DFT results

Formula & Functional & Remark & Singlet–triplet gap (E$_{S}$ − E$_{T}$) [kJ mol⁻¹] \\
\hline
gaseous W(CH3O)(OH)Cl2 & r2SCAN-D4//ωB97X-D3(BJ) & strong spin-orbit coupling is left out & 14.9 \\
gaseous Mo(N(CH3)2)3(SiH3) & r2SCAN-D4//ωB97X-D3(BJ) & a ground state's spin is unsure & 5.7 \\